DFT results

An O atom (bonded to 3 In and 1 Zn; 3.47 Å from the defect) at interstitial H (charge -1; as a hydroxyl; nearest metals Zn at 2.4 Å, Zn at 2.6 Å, In at 2.8 Å, Zn at 3.2 Å and In at 3.3 Å) in reduced-density amorphous InGaZnO4 (ρ = 5.53 g cm⁻³) was studied in HSE06 on r²SCAN geometries (remark: such values missed their lab check; a learned potential made the glass; metals trap two of the electrons, and in HSE06 such forms are almost never as stable as charge +1), where its quadrupole coupling C_Q of ¹⁷O equals -2.02 MHz.